DFT results

## hydroxylated monoclinic HfO2 (-111) facet with 2.3 terminal OH and 2.3 μ-OH groups per nm², C atom (in C16H40N4Ta; bonded to 2 H, N and C; one of 6 alike) of reacted Ta(NtBu)(NEt2)3 (turned into C16H40N4Ta (with H from the slab, on O)), adsorption density 0.57 nm⁻²
r2SCAN ΔSCF on r2SCAN+rVV10 geometries results
remark: its lab check passed, but had no case like this; other products may be lower
C 1s binding energy (referenced to the vacuum level of the adsorbate-free surface, calibrated to one measured line): 290.34 eV